compound & symmetry & system & functional & theoretical VBM–CBM gap [eV] \\
\hline
YTlSe2 & P63/mmc & -2% biaxial strain in the (0001) plane & DD-PBE0 & 1.86 \\
cubic YKFr$_2$I$_6$ & Fm$\bar{3}$m, #225 & - & DFT-LDA & 3.08 \\
rhombohedral MgPbSSe & R3m, #160 & - & r²SCAN & 1.11 \\
tetragonal Y$_4$AsS$_3$ & I4/mmm, #139 & - & GGA-PBEsol & 0.00 \\
monoclinic ThCs$_2$Br$_2$I$_4$ & C2/m, #12 & - & HSE & 4.17 \\
rhombohedral KN$_3$ & R$\bar{3}$m, #166 & - & DD-PBE0 & 7.77 \\
IrPtSn4 & P4/mmm & - & HSEsol+SOC & 0.00 \\
orthorhombic GaRe$_5$ & Cmmm, #65 & +3% (100) biaxial strain & r²SCAN & 0.00 \\
monoclinic Au$_2$RbCs$_3$As$_2$ & Pm, #6 & using the Cs$_3$RbAu$_2$Sb$_2$ cell parameters & r2SCAN+SOC & 0.79 \\
trigonal Mo$_2$SSe$_2$Te & P3m1, #156 & using the Hf$_2$SSe$_2$Te cell parameters & SCAN+rVV10 & 0.00 \\
orthorhombic AlV$_2$ & Cmcm, #63 & +2% (010) biaxial strain & HISS & 0.00 \\
monoclinic HgCs$_2$GeS$_4$ & C2, #5 & using the Cs$_2$HgSnS$_4$ cell parameters & TPSSh & 2.76 \\